{"formula": "LiAuCl2", "sg": "I-42d", "xc": "PBEsol", "energy of formation [eV/atom]": -0.84}
{"formula": "Cd5HgS4Se2", "sg": "C2", "xc": "rVV10", "energy of formation [eV/atom]": -0.52}
{"formula": "Al7NP3As3", "sg": "R3m", "xc": "MS0", "remark": "doubtful: it includes the strain energy of another functional's geometry", "energy of formation [eV/atom]": -0.65}
{"formula": "Ta3Ni", "sg": "Pm-3n", "xc": "MACE-MPA-0 (machine-learned potential)", "energy of formation [eV/atom]": -0.08}
{"formula": "Na2AcLuTe4", "sg": "P2/m", "xc": "PBEsol", "energy of formation [eV/atom]": -1.27}
{"formula": "InSn", "sg": "P4/mmm", "xc": "PBEsol", "energy of formation [eV/atom]": 0.01}
{"formula": "AgCuCdSiSe4", "sg": "I-4", "xc": "SCAN+rVV10", "energy of formation [eV/atom]": -0.39}
{"formula": "BaAs2Bi", "sg": "C2/m", "xc": "SCAN", "remark": "doubtful: it includes the strain energy of another functional's geometry", "energy of formation [eV/atom]": -0.61}
{"formula": "ScHfO2", "sg": "P63/mmc", "xc": "OFR2", "energy of formation [eV/atom]": -2.62}
{"formula": "wurtzite BP", "xc": "vdW-DF3-opt2", "energy of formation [eV/atom]": -0.43, "experiment": "BP (cubic, F-43m): formation enthalpy = -27.6 kcal/mol, or -0.598 eV/atom (298 K)"}
{"formula": "ordered Sr1.75Ca0.25P", "sg": "R3m", "xc": "HSE06", "energy of formation [eV/atom]": -0.95}
{"formula": "NbW2MoC4", "sg": "Cmm2", "xc": "HSE06", "energy of formation [eV/atom]": -0.20}